Formula  System  Functional  Remark  Binding energy of 3 H atoms with respect to free atoms, positive for bound, Fermi level at the Al$_{0.25}$Ga$_{0.75}$N valence-band edge [eV]
a Ga vacancy with added 3 H near the interface of Si3N4 on the polar faces of Al0.25Ga0.75N  3.2 Å into the Al0.25Ga0.75N from interface 1, the metal face, (0001), of Al0.25Ga0.75N against Si3N4  hybrid DFT (HSE06)  one site in one model; the defect moves or rebonds away from this site; not checked against measurements  11.62